We ran DFT-PBEsol on GaAl2BP4 [Pmm2, #25] (remark: without LO-TO splitting) and found that its top zone-centre optical mode is 649 cm⁻¹.
We ran DFT-PBEsol on LaPdGeP [P4/nmm, #129] and found that its elastic tensor component C33 is 162.0 GPa, its elastic tensor component C44 is 30.90 GPa, its Poisson's ratio νH in the Hill approximation is 0.315, its vL (polycrystal) is 4.475 km s⁻¹, its polycrystalline transverse sound velocity is 2.327 km s⁻¹ and its Debye temperature from elastic constants is 282.4 K.
We ran r2SCAN+SOC on ZrTiC2 [Pmmn, #59] and found that its ΔEf is -0.98 eV/atom.
When Ir4Sn7Pb [P-43m, #215] is calculated with DFT-PBEsol, the mean atomic volume is 21.6 A^3/atom.
When rock-salt GaTe [Fm-3m] (-2% uniaxial strain along [111]) is calculated with PET-OMat-S (machine-learned potential), the energy relative to the unstrained structure is 1.827 meV/atom and the applied uniaxial stress (σ > 0 for tension) is -1.081 GPa.
When Li2InGaO4 [I-4, #82] (at 12 gigapascals) is calculated with HSE06+BSE, the BSE refractive index at 589 nm is 1.961.
We ran N12-SX on Sr3Zn [P4/mmm, #123] and found that its DOS near EF (about ±0.2 eV) is 0.644 states/eV per atom and its mean carrier speed at the Fermi energy is 5.307 10⁵ m/s.
When BaCaCd2Ag2 [P-3m1] is calculated with r2SCAN+SOC, the mean atomic volume is 28.0 A^3/atom.
When MgAg2SiSe2S2 [Pc] is calculated with DFT-PBEsol, the ΔEf is -0.57 eV/atom.
We ran evGW@r2SCAN on Rb2Ga2SiGe [Amm2, #38] and found that its calculated electronic band gap is 0.21 eV.
When Y3GaO6 [Cmc21] is calculated with hybrid DFT (HSE06) (remark: without LO-TO splitting), the top zone-centre optical mode is 685 cm⁻¹.
We ran PBEsol+D3 on Mg2CdSe3 [Cc, #9] (remark: doubtful: it includes the strain energy of another functional's geometry) and found that its ΔEf is -0.98 eV/atom.
When MnCo4Ga3 [R-3m, #166] ((0001) biaxial strain, ε∥ = -3.6%, ε⊥ = 0) is calculated with DFT (r2SCAN), the lowest optical phonon frequency at Γ (imaginary shown as negative) is 158.7 cm⁻¹.
When HfZrN2Se [C2/m, #12] is calculated with hybrid DFT (HSE06), the ΔEf is -1.78 eV/atom.
When Au2ZnSiS4 [Pmn2_1, #31] ((001) biaxial strain, ε∥ = -3.6%, ε⊥ = 0) is calculated with DFT-PBEsol, the calculated electronic band gap is 1.20 eV.
We ran rVV10 on LiCdAs [R-3m, #166] (remark: without LO-TO splitting) and found that its top zone-centre optical mode is 309 cm⁻¹.
When ZrPt2S2Se4 [P3m1, #156] (shear strain of +1.5% between the [11-20] and [1-100] directions) is calculated with vdW-DF2 (remark: doubtful: the gap is so narrow that the bands may be crossed or inverted), the calculated electronic band gap is 0.11 eV.
When Rb2AuCl [Cmcm, #63] is calculated with PET-MAD-S 1.6 (machine-learned potential), the lowest optical phonon frequency at Γ (imaginary shown as negative) is 24.69 cm⁻¹.
We ran DFT (LDA) on Co3PtMn4 [Im-3m, #229] and found that its calculated electronic band gap is 0.00 eV.
When Nb3CrC4 [Pm-3m, #221] is calculated with DFT (LDA), the DOS near EF (about ±0.2 eV) is 0.454 states/eV per atom, the spin polarisation of the electronic states near the Fermi level is 19.13 % and the max. atomic spin moment ms is 1.712 μB.
We ran HISS on Li2HfZnIn2 [I4mm, #107] and found that its mean atomic volume is 18.1 A^3/atom.
We ran PBEsol+DMFT on Y2Zn2NiPtGe4 [C222] and found that its largest lasting magnetic moment of any d shell in the paramagnetic regime is 0.015 μB, its largest unscreened (instantaneous) d-shell local moment is 0.951 μB and its quasiparticle mass enhancement is 1.052.
When FePtNi10 [C2/m, #12] (uniaxially strained by -1.6% along [010]) is calculated with EAM (force field), the mean atomic volume is 11.0 A^3/atom.
When HfAlC2 [P4/mmm, #123] is calculated with DFT (r2SCAN), the bulk modulus B0 is 213 GPa.